DFT results

α-cristobalite SiO2(101) with 4.9 single silanols per nm², band of the antisymmetric C-H stretch of CH3 bonded to Si (6 modes per cell) at the reacting site before the step O-SiMe3* + AlCl3 → O-AlCl2* + SiMe3Cl (earlier: SiMe3(NMe2) binds at O-H and loses NMe2 as HNMe2), 1.6 nm² cell by r²SCAN+rVV10 (remark: not checked against measurements) -> integrated IR absorption intensity per cell, polarised along the surface normal 17 km/mol
hydroxylated (001)-oriented monoclinic HfO2 surface with 7.6 × 10¹⁴ bridging OH/cm², band of the antisymmetric Hf-O stretch of OH bonded to two Hf (mixed with the symmetric Hf-O stretch of OH bonded to two Hf; Hf-O stretch of OH bonded to two Hf; 2 modes per cell) at the reacting site after the step O-H* + O-HfCl3* → (O)2HfCl2* + HCl (earlier: HfCl4 binds at O-H and loses Cl as HCl; one surface proton had also moved), lateral cell size 1.1 nm² by PBEsol (remark: not checked against measurements; the product may have lower forms; less sure, as it couples to atoms that were held) -> integrated IR absorption intensity per cell, polarised along the surface normal 9.9 km/mol
Si(100)-(2×1), with one H on each dimer atom, band of the bend of CH bonded to two C and Ru (mixed with the C-C stretch of CH bonded to two C and Ru; the highest in wavenumber of 6 such; 2 modes per cell) at the reacting site after the step Si-H* + RuCp2 → Si-Ru(C5H5)* + CpH, 1.2 nm² cell by PBEsol (remark: not checked against measurements; the product may have lower forms) -> integrated IR absorption intensity per cell, polarised along the surface normal 0.2 km/mol
β-Si3N4(0001) with 6.0 NH2 and 6.0 NH per nm², band of the antisymmetric C-H stretch of CH2 bonded to C and Si (one mode per cell) at the reacting site after the step N-H* + Si(nPr)(OMe)3 → N-Si(nPr)(OMe)2* + MeOH, 1.5 nm² cell by PBEsol (remark: not checked against measurements; the product may have lower forms) -> integrated IR absorption intensity per cell, polarised along the surface normal 4.6 km/mol
pristine Mo(110), band of the antisymmetric C-H stretch of CH3 bonded to C (one mode per cell) at the reacting site before the step Et* → CH2=CH2* + H* (earlier: Et is adsorbed alone), lateral cell size 1.1 nm² by rev-vdW-DF2 (remark: not checked against measurements) -> integrated IR absorption intensity per cell, polarised along the surface normal 0.0 km/mol